Simulation summary

crystal & symmetry & case & functional & remark & result \\
\hline
Li3Al2 & R-3m & +2% biaxial strain in the (0001) plane & PBE & - & mean density of states in a window of roughly ±0.2 eV centred on E$_F$ 0.204 states/eV per atom; strain energy per atom 5.265 meV atom⁻¹; average in-plane stress (σ$_{xx}$ + σ$_{yy}$)/2 (tensile > 0) 2.465 GPa \\
Fe$_6$PtPd intermetallic & P4/mmm, #123 & [100], [001] shear strain component = +3.6% & PBEsol & - & mean density of states in a window of roughly ±0.2 eV centred on E$_F$ 1.131 states/eV per atom; degree of spin polarisation around E$_F$ -52.59 %; maximum spin magnetic moment on a single atom 2.668 Bohr magnetons; strain energy per atom 4.337 meV atom⁻¹; stress in shear 3.175 GPa \\
InLiO & P4/mmm & at 5 GPa & PBE & - & mean density of states in a window of roughly ±0.2 eV centred on E$_F$ 0.134 states/eV per atom \\
InB$_4$Ge & Pmmm, #47 & - & PBEsol+SOC & - & mean density of states in a window of roughly ±0.2 eV centred on E$_F$ 0.295 states/eV per atom \\
RbBiRu$_2$O$_6$ (rubidium bismuth ruthenium oxide) & P4/mmm, #123 & constrained to the KBiRu$_2$O$_6$ lattice & vdW-DF2 & - & mean density of states in a window of roughly ±0.2 eV centred on E$_F$ 0.566 states/eV per atom \\
NiCuAl$_3$ intermetallic & P3m1, #156 & under an applied pressure of 2.5 GPa & PBE & - & mean density of states in a window of roughly ±0.2 eV centred on E$_F$ 0.196 states/eV per atom \\
Ni$_2$AgCu intermetallic & Fm-3m, #225 & - & PBEsol & doubtful & mean density of states in a window of roughly ±0.2 eV centred on E$_F$ 1.230 states/eV per atom; degree of spin polarisation around E$_F$ -49.76 % \\
GaInAsSb & R3m, #160 & +2% biaxial strain parallel to (0001) & PBE+D3(BJ) & - & mean density of states in a window of roughly ±0.2 eV centred on E$_F$ 0.090 states/eV per atom \\
Ca$_2$InVO$_6$ (calcium indium vanadium oxide) & P4/mmm, #123 & - & r²SCAN & - & mean density of states in a window of roughly ±0.2 eV centred on E$_F$ 0.072 states/eV per atom \\
Y$_4$Pd$_4$SiBi & P4/m, #83 & - & LAK & - & mean density of states in a window of roughly ±0.2 eV centred on E$_F$ 0.529 states/eV per atom \\
CdCu$_5$ intermetallic & P6/mmm, #191 & - & SCAN & - & mean density of states in a window of roughly ±0.2 eV centred on E$_F$ 0.317 states/eV per atom \\
Mn$_2$SbPSe$_6$ & R3, #146 & +2.4% biaxial strain parallel to (0001) & LDA & - & mean density of states in a window of roughly ±0.2 eV centred on E$_F$ 0.449 states/eV per atom; degree of spin polarisation around E$_F$ 60.59 %; maximum spin magnetic moment on a single atom 3.830 Bohr magnetons \\